{"formula": "InGa4NAs4", "sg": "R3m", "case": "neutral Ga vacancy (site 1 of 4), 40-atom cell", "xc": "HSE06", "remark": "doubtful", "total spin magnetic moment of the cell [μB]": 0.500, "largest local magnetic moment (spin contribution) [μB]": 0.093}
{"formula": "trigonal silver fulminate (AgNCO)", "sg": "R-3", "case": "Sb substituting for C, 1 in 6", "xc": "r2SCAN", "total spin magnetic moment of the cell [μB]": 1, "largest local magnetic moment (spin contribution) [μB]": 0.323}
{"formula": "V3SnO8", "sg": "P1", "case": "substitutional Ga on the vanadium site (Ga_V) (site 3 of 3), sublattice concentration 1/9", "xc": "SOGGA", "total spin magnetic moment of the cell [μB]": 7.001, "largest local magnetic moment (spin contribution) [μB]": 1.123}
{"formula": "MgC2", "sg": "P42/mnm", "case": "As substituting for Mg, 1 in 16", "xc": "GAM", "total spin magnetic moment of the cell [μB]": 0.999, "largest local magnetic moment (spin contribution) [μB]": 0.353}
{"formula": "open-framework elemental silicon (Si24)", "case": "Rh on a lattice site (RhSi) (site 3 of 3), sublattice concentration 1/36", "xc": "PBEsol", "remark": "doubtful: the moment doesn't fit the electron count, so bands are partly filled on this k-mesh", "total spin magnetic moment of the cell [μB]": 0.756, "largest local magnetic moment (spin contribution) [μB]": 0.084}
{"formula": "Rb2SeBr4", "sg": "I4/mmm", "case": "substitutional S on the Br site (SBr), sublattice concentration 1/16", "xc": "r2SCAN", "total spin magnetic moment of the cell [μB]": 1, "largest local magnetic moment (spin contribution) [μB]": 0.283}
{"formula": "zinc-blende ZnS", "sg": "F-43m", "case": "Nb substituting for Zn, 1 in 16", "xc": "PBEsol", "total spin magnetic moment of the cell [μB]": 1.074, "largest local magnetic moment (spin contribution) [μB]": 0.533}
{"formula": "VFeF6", "sg": "R-3", "case": "substitutional Ni on the Fe site (Ni_Fe), sublattice concentration 1/4", "xc": "r2SCAN", "total spin magnetic moment of the cell [μB]": 10, "largest local magnetic moment (spin contribution) [μB]": 4.095}